GeO (P212121, No. 19) by HSE06 -> computed band gap 1.6 eV
Ra3NpO6 (C2/m) by r2SCAN+U -> computed band gap 2.9 eV
BiIn2SbTe4 (P2/m, No. 10) by HSE06 -> computed band gap 0.0 eV
Mg2CdZnO4 (I-42m) by HSE06 -> computed band gap 3.0 eV